compound	symmetry	system	theory	result
ZrHfO4	I41/a	-	r²SCAN	bulk modulus 197 GPa
ordered W1.5Mo3.5Ta	Immm	-	AM05	density of states within about 0.4 eV of the Fermi level 0.494 states/eV per atom
Mg3S2Se4Zn3	Cm	-1% uniaxial strain along [010]	HSE	lattice constant a 15.01 Å; lattice constant b 4.020 Å; lattice constant c 9.664 Å; density 3.827 g/cm³; mean distance to the nearest neighbour 2.429 Å; shortest distance from Se to its first shell of neighbours 2.452 Å
Lu3Sb2Te2Y	Cm	-	PET-OMAD-S (machine-learned potential)	shear modulus (Hill average) 14.07 GPa; Young's modulus (Hill average) 38.71 GPa; Poisson's ratio (Hill average) 0.376; longitudinal speed of sound in a polycrystal 2.915 km/s; transverse speed of sound in a polycrystal 1.301 km/s; elastic Debye temperature 144.3 K